Calculated properties

Task: estimate the r2SCAN result for Cs3TaO8 in I-42m.
Answer: mean atomic volume 19.1 A^3/atom